Computed values

TiS2 [I4/m, No. 87] was studied in r²SCAN, where its bandgap pressure coefficient α_P equals -68.1 meV/GPa, its theoretical hydrostatic deformation potential of the gap (dE_g/dlnV) equals 3.13 eV, its theoretical dE_g^dir/d ln V equals 3.20 eV and its bulk modulus equals 46.0 GPa. Experimentally, TiS2 (P-3m1) has a bulk modulus of 45.9 GPa.
Within r²SCAN, TiPd6Ag [P4/mmm, No. 123] is found to have an ε″ (interband, 3 eV) of 17 and an ε″ (interband, 5 eV) of 5.5.
Cs2BaPu3O12 [P-1, No. 2] was studied in r2SCAN+U, where its net spin moment equals 0.1 μ_B/atom.
Ac5TlAl5 [P-6m2, No. 187] was studied in r²SCAN, where its optical reflectivity R at 450 nm equals 60 %, its optical reflectivity R at 550 nm equals 60 %, its optical reflectivity R at 633 nm equals 60 % and its optical reflectivity R at 650 nm equals 60 %.